[PBEsol on HSE06 geometries] o-Hf₀.₅Zr₀.₅O₂(100) on a-SiO₂, O vacancy with added Cl (charge 0; spin moment 1 μB; 0.6 Å into the orthorhombic Hf0.5Zr0.5O2 from the interface; nearest its centre are Cl at 0.0 Å, Zr at 2.4 Å and Hf at 2.5 Å) in a stack (remark: atoms' shifts narrowly missed their lab check; one small model of the interface; the alloy is an ordered stand-in): initial-state Zr 3d binding energy shift due to the defect, for a single atom 2.4 Å from the defect centre = -0.26 eV, initial-state Hf 4f binding energy shift due to the defect, for a single atom 2.5 Å from the defect centre = 0.51 eV, defect-induced chemical shift of the oxygen 1s binding energy (initial state, one atom, lower-valued of 2 environments at 2.7 Å from the defect centre) = -0.04 eV, initial-state O 1s BE shift due to the defect for the atom with the higher of 2 distinct values 2.7 Å from its center = 0.10 eV, defect-induced chemical shift of the oxygen 1s binding energy (initial state, one atom, lower-valued of 2 environments at 2.8 Å from the defect centre) = -0.03 eV, defect-induced initial-state O 1s binding-energy shift averaged over 2 atoms 2.8 Å from the defect center (higher-valued of 2 site types at that distance) = 0.17 eV